Formula	Symmetry	Functional	Remark	Net magnetic moment [μB/atom]
Pt$_{5}$Ti$_{2}$Sc$_{2}$U	#63	r²SCAN	the magnetic order is undecided	0.00
LiBH$_{4}$S$_{4}$	#7	r²SCAN	-	0.00
PtCu$_{2}$Y$_{2}$Ba$_{3}$O$_{10}$	#12	r²SCAN	-	0.00
Mn$_{2}$PbO$_{6}$	#162	r²SCAN+U	-	0.67
Rb2Hg3Se4	Ibam	r²SCAN+rVV10	-	0.00
TiUO$_{4}$	#15	r²SCAN	-	0.00
Rb$_{3}$VO$_{4}$ (rubidium orthovanadate)	#121	r²SCAN	-	0.00
Co$_{2}$Y$_{3}$	#58	r²SCAN	-	0.12
RhFe$_{7}$H	#119	r²SCAN	-	2.20
SnIrZr	#190	GGA-PBE	-	0.00
NaSmO2	Fd-3m	HSE	4f moments left out	0.00
OsMnSb	#216	r²SCAN	-	0.00
SnMn$_{3}$K$_{2}$As$_{4}$	#8	r²SCAN+rVV10	-	0.00
GaSm$_{3}$O$_{6}$	#36	HSE	4f moments left out	0.00
W$_{2}$LuRbO$_{8}$	#60	HSE	-	0.00
FeTaTiB$_{2}$	#65	r²SCAN	-	0.00
Ba2V3O9	P21	r²SCAN+rVV10	-	0.00
Rb$_{3}$NiO$_{6}$	#15	r²SCAN+U	-	0.00
Cs6SbOBr	F-43m	r²SCAN+rVV10	-	0.00
EuTiO3(OH)	C2/m	r²SCAN	the magnetic order is undecided	0.86
FeVSb$_{2}$	#164	r²SCAN	-	0.00
ZrAc$_{2}$SeS$_{4}$	#26	r²SCAN+rVV10	-	0.00
half-Heusler FeTiSb	-	r²SCAN	-	0.33
CsBe$_{2}$(BO$_{3}$)F$_{2}$ (CBBF)	#155	HSE	-	0.00
Sc$_{2}$NaO$_{2}$N	#164	r²SCAN	-	0.00
Al$_{4}$YLu$_{3}$O$_{12}$	#6	r²SCAN	-	0.00
Zr2ZnGa7	Immm	GGA-PBE	-	0.00
Ga$_{3}$Cu$_{2}$Ni$_{4}$Mn$_{3}$	#71	r²SCAN	-	1.10
AlCo$_{3}$FeSi	#71	r²SCAN	-	1.00
IrHf	#157	r²SCAN	-	0.00
Sb$_{2}$O$_{3}$ (antimony trioxide)	#40	GGA-PBE	-	0.00
AlP	Aem2	HSE	-	0.00